Simulation summary

* Rb3AgMg4(PO4)4·4H2O (P1): r2SCAN bulk modulus 49 GPa
* Cs₂O₄PbTi (R3̄m, #166): r2SCAN bulk modulus 31 GPa
* CHfN₄Sc₃Zr (R3m, #160): r2SCAN bulk modulus 229 GPa
* ErPd3Si2 (Imma): r2SCAN bulk modulus 155 GPa
* BiOTi₂ (I4/mmm, #139): r2SCAN bulk modulus 55 GPa
* ILu₄Ni₃Si₃ (P6̄m2, #187): r2SCAN bulk modulus 84 GPa
* PtSSi (P2₁3, #198): r2SCAN+rVV10 bulk modulus 165 GPa
* Li₁₃N₁₂Zn₁₁ (P3m1, #156): r2SCAN bulk modulus 123 GPa
* As₃₆Co₁₀Fe₂K₃ (P3̄, #147): r2SCAN bulk modulus 119 GPa
* YMnTi2O6 (P42/nmc): r2SCAN bulk modulus 211 GPa
* O₈TeV₂ (P3̄, #147): r2SCAN+U+rVV10 bulk modulus 32 GPa
* PtTlSb (F-43m): r2SCAN+rVV10 bulk modulus 99 GPa
* F₅OSrTa (Pmmn, #59): r2SCAN bulk modulus 65 GPa
* B₆Dy₅MoO₁₈ (P3̄, #147): r2SCAN bulk modulus 160 GPa
* LuPPt (P6̄m2, #187): r2SCAN bulk modulus 143 GPa
* BPdTa₂ (Cmcm, #63): PBEsol bulk modulus 256 GPa